DFT results

formula  space group  case  method  remark  substitution energy [eV]
RbAgO₂  C2/c  N dopant on an O site, on 1 of 16 sublattice sites  BEEF-vdW  doubtful: it includes the strain energy of another functional's geometry  3.64
rock-salt CaO  -  Sc dopant on a Ca site, on 1 of 16 sublattice sites  PBEsol  doubtful  0.40
TaNb₂WS₈  R3m  Cl dopant on a S site (site 5 of 8), on 1 of 24 sublattice sites  rVV10  -  -0.53
SrCa2Zn2  C2/m  Na substituting for Sr, 1 in 5  r2SCAN  -  0.34
Sc4Rh7Ge6  Im-3m  Hf substituting for Sc, 1 in 8  rev-vdW-DF2  doubtful: it includes the strain energy of another functional's geometry  0.32
MgHg₃Se₂Te₂  Pmm2  Ga dopant on a Hg site (next to 2 Se and 2 Te), on 1 of 12 sublattice sites  HSE06  doubtful: it includes the strain energy of another functional's geometry  0.08
Cu₂Al₃  P3̄m1  Sn dopant on a Cu site, on 1 of 12 sublattice sites  r2SCAN  doubtful  3.11
GaSH  P1  P dopant on a S site (site 1 of 2), on 1 of 8 sublattice sites  BEEF-vdW  doubtful: it includes the strain energy of another functional's geometry  1.97
Mg₆Pt₅Au  P2/m  Sn dopant on a Mg site (next to 2 Au, 4 Mg and 6 Pt), on 1 of 12 sublattice sites  r2SCAN  -  1.12
Ba₂CuO₃  Immm  Pd dopant on a Cu site, on 1 of 5 sublattice sites  HSE06  doubtful: it includes the strain energy of another functional's geometry  -0.82
MgY2Te4  I41/amd  P substituting for Te, 1 in 16  vdW-DF-C09  doubtful: it includes the strain energy of another functional's geometry  1.46
ferroelectric LiTaO₃  R3c  S dopant on an O site, on 1 of 24 sublattice sites  r2SCAN  -  4.52